DFT results

formula & space group & case & functional & remark & result \\
\hline
LaPdAuSn₂ & P2₁/m & - & r2SCAN+D3(BJ)-ATM & - & density of states within about 0.2 eV of the Fermi energy 0.396 states/eV per atom \\
Fe₂RuIr₈ & C2/m & - & hybrid DFT (HSE06) & not the ground state; doubtful: it includes the strain energy of another functional's geometry & formation energy referenced to the C2/m phases of Fe₃Ir₈ and Ru₃Ir₈ 10.96 meV/atom \\
Sn₂SSe₂Te & C2/m & neutral interstitial Se, 24-atom cell, from the pure elements & r2SCAN+D3(BJ)-ATM+SOC & doubtful: it includes the strain energy of another functional's geometry & formation energy E_f 0.45 eV \\
Ge3C2 & I-4m2 & In substituting for Ge (site 1 of 4), 8.33% In & DFT (r2SCAN) & - & a 3.368 Å; lattice parameter c 24.82 Å; average distance from the dopant site to its 4 nearest neighbors 2.191 Å; relative change in mean atomic volume 2.745 % \\
Mo₅S₆Se₄ & Cm & neutral interstitial S, 30-atom cell, from the pure elements & rev-vdW-DF2 & doubtful: it includes the strain energy of another functional's geometry & formation energy E_f 3.21 eV \\
ZnSn₂Bi(11-20) & R3m & 6.5 Å film & DFT-LDA & doubtful & density of states within about 0.2 eV of the Fermi energy 0.352 states/eV per atom \\
Rb2ZnGe & Cmcm & neutral Li interstitial, 32-atom cell, from the pure elements & DFT (r2SCAN) & - & formation energy E_f 1.09 eV \\
Cu₃SbSe₄ & P-43m & neutral antisite Sb on the Se sublattice, 32-atom cell & DFT (r2SCAN) & - & density of states within about 0.4 eV of the Fermi energy 0.408 states/eV per atom \\